orthorhombic TlAuSe [Imma, no. 74] | r²SCAN+rVV10 | V/N: 27.3 Å3/atom
monoclinic MnNb$_{4}$C$_{2}$S$_{4}$ [P2/m, no. 10] | DFT (r2SCAN) | V/N: 15.4 Å3/atom
orthorhombic TiZn$_{4}$ [Imma, no. 74] | DFT (r2SCAN) | V/N: 14.6 Å3/atom
triclinic NbOF$_{3}$ [P-1, no. 2] | r²SCAN+rVV10 | V/N: 16.6 Å3/atom
tetragonal AgSbOSe [P4/nmm, no. 129] | DFT (r2SCAN) | V/N: 18.1 Å3/atom
monoclinic Cs$_{2}$YPaS$_{4}$ [P2/m, no. 10] | r²SCAN+rVV10 | V/N: 29.0 Å3/atom
Rb7O2Cl3 [I4/mmm] | r²SCAN+rVV10 | V/N: 32.2 Å3/atom
monoclinic Y$_{4}$AuPTe$_{2}$ [P2/m, no. 10] | r²SCAN+rVV10 | V/N: 26.6 Å3/atom
Pd3AgSb8 [R-3] | DFT (r2SCAN) | V/N: 23.8 Å3/atom
orthorhombic La$_{2}$Pd$_{2}$Cu [Immm, no. 71] | DFT (r2SCAN) | V/N: 22.3 Å3/atom
Rb3Pm2SmS6 [C2/m] | r²SCAN+rVV10 | V/N: 28.4 Å3/atom
tetragonal Na$_{3}$ReF$_{8}$ [I4/mmm, no. 139] | DFT (r2SCAN) | V/N: 11.9 Å3/atom